{"compound": "AsNbO4", "space_group": "Cmcm", "method": "CHGNet 0.3.0 (machine-learned potential)", "volume [Å3/atom]": 13.6}
{"compound": "Cd5S2Se2Te", "space_group": "R-3m", "method": "PW91", "remark": "doubtful: it includes the strain energy of another functional's geometry", "formation energy per atom [eV atom⁻¹]": -0.51}
{"compound": "HfWO5", "space_group": "C2/m", "system": "Cm configuration, 86% heteroatomic pairs", "method": "PET-OMat-S (machine-learned potential)", "G_H [GPa]": 70.08, "VRH-averaged elastic modulus E [GPa]": 187.2, "highest Γ-point phonon frequency of the simulation cell [cm-1]": 941.9, "energy relative to the Pm ordering [meV per atom]": -73.70}
{"compound": "InSe", "system": "sheet", "method": "DFT (PBEsol)", "IP [eV]": 6.02}
{"compound": "ZrO2", "space_group": "P42/nmc", "method": "SevenNet-0 (machine-learned potential)", "structural energy difference relative to the Pca21 form [meV per atom]": 18.33}
{"compound": "Ge2Sb2Te5", "space_group": "Cm", "measured": "Ge2Sb2Te5 (amorphous): optical gap 0.7 eV (optical absorption)", "method": "r2SCAN meta-GGA", "remark": "doubtful: the gap is so narrow that the bands may be crossed or inverted", "calculated band gap E_g [eV]": 0.13}
{"compound": "ScGa4Al3N8", "space_group": "Pm", "method": "mBJ", "electron effective mass m* [m0]": 0.31}
{"compound": "MnFeNi", "space_group": "I4mm", "method": "DFT (PBE)", "remark": "not the ground state", "lattice parameter a [Å]": 2.444, "unit-cell parameter c [Å]": 11.14, "volumetric mass density [g/cm^3]": 8.462, "⟨d_NN⟩ [Å]": 2.444, "d_min(Ni–first shell) [Å]": 2.444, "longest Ni bond length in the first coordination shell [Å]": 2.535}